[optB88-vdW//rev-vdW-DF2] *CH3C + *O → *CH2C + *OH on Mo(110) (remark: not checked against measurements): ΔE of reaction with adsorbates at infinite separation = 1.04 eV
[RPBE//rev-vdW-DF2] the reaction SiHN(C(CH3)(NCH3))(CH3)* → Me-amd* + SiH* on Si-terminated NiSi2(111), Me-amd: N,N'-dimethylacetamidinate (remark: not checked against measurements): ΔE of reaction with adsorbates at infinite separation = -0.15 eV
[rev-vdW-DF2] *CH3CH + *O → *CH3C + *OH on Cu(111) (remark: not checked against measurements): ΔE of reaction with adsorbates at infinite separation = -0.39 eV
[r2SCAN+rVV10] otherwise bare Si(001)-2×1 with one Ge atom in the nearest like top site that isn't bonded to the site, reaction SiH2* → SiH* + H* (decomposition of an adsorbed fragment; the group's H moves to a surface Si atom that is bonded to its site) bridging neighbouring atoms of two dimers in one row (Si and Si), 2.36 nm² cell (remark: not checked against measurements; the reference surface relaxed to a lower form): energy of reaction = 0.13 eV, best-site reaction energy to the product, among the sites sampled = -0.39 eV
[optB88-vdW//rev-vdW-DF2] elementary step CH3C(CH)N* → CH2C(CH)N* + H* on Si-terminated MoSi2(10-11) (hexagonal phase) (remark: not checked against measurements): ΔE of reaction with adsorbates at infinite separation = 0.20 eV
[rev-vdW-DF2] H atom transfer from adsorbed CH3CH2CH2 to the Si-terminated TaSi2(10-12) surface, leaving CH3CHCH2* (remark: not checked against measurements): ΔE of reaction with adsorbates at infinite separation = 0.28 eV
[optB88-vdW//rev-vdW-DF2] Mo((CH3)3CN)(NH3)* dissociation to Mo(NH3)* + (CH3)3CN* on β-Mo2N(001) (Mo/N-terminated) (remark: this method puts whole depositions too far uphill): ΔE of reaction with adsorbates at infinite separation = 0.19 eV
[r2SCAN+rVV10//rev-vdW-DF2] *SiHN(CH3)2 → *SiN(CH3)2 + *H over W(110) (remark: not checked against measurements): ΔE of reaction with adsorbates at infinite separation = -0.54 eV
[r2SCAN+rVV10//rev-vdW-DF2] *CH3NH → *CH3N + *H over Ru(10-15) (remark: not checked against measurements): ΔE of reaction with adsorbates at infinite separation = -0.27 eV
[r2SCAN+rVV10//rev-vdW-DF2] the reaction cyclo[C(CH3)N(CH3)SiHN(CH3)]* → SiHN(C(CH3)(NCH3))(CH3)* on Ir(111) (remark: not checked against measurements): ΔE of reaction with adsorbates at infinite separation = 0.04 eV
[rev-vdW-DF2 on r2SCAN+rVV10 geometries] a-AlN, reaction Al-N + HCl → Al-Cl + H-N of one molecule with one Al-N bond, at one 1.86 Å bond picked for a low transition state and for a low product, with the attacked Al bonded to 4 N, and the leaving N to 4 Al at angles of 86°, 107° and 162° to the bond (remark: the same calculation in r2SCAN+rVV10 missed its lab check on reaction energies; a learned potential made the glass; other bonds change too; the search is unsure in glasses with a metal; the molecule falls apart with no barrier; the attacked bond doesn't fully break): net reaction energy E_rxn (reference: molecule in vacuum and empty glass matrix, negative values favorable) = -0.61 eV
[r2SCAN+rVV10] OH-terminated amorphous Al2O3 (7.2 OH nm⁻²), reaction C4H4N* + H2 → pyrrole + H* at a full inhibitor layer of pyrrole (bound by pyrrole + OH* → C4H4N* + H2O; 2.7 per nm²), 1.11 nm² cell (remark: this method missed its lab check on layers' densities and losses; one patch of a glass that a learned potential made; the slab has a lower form): ΔE, separated reactants → adsorbed products = 0.85 eV, ΔE_rxn (separated reactants → separated products) = 1.58 eV, energy of desorption of the volatile product = 0.73 eV